DFT results

WC run on hexagonal LiBC in No. 194 finished: mean atomic volume = 7.6 A^3/atom
PET-MAD-S 1.6 (machine-learned potential) run on orthorhombic TiAg3 in No. 59 finished: mean atomic volume = 16.9 A^3/atom
PET-OMAD-S (machine-learned potential) run on tetragonal MgCdSe2 in No. 123 finished: mean atomic volume = 21.5 A^3/atom
PBEsol run on monoclinic CaBiSbO4 in No. 12, 2/2 superlattice finished: mean atomic volume = 16.5 A^3/atom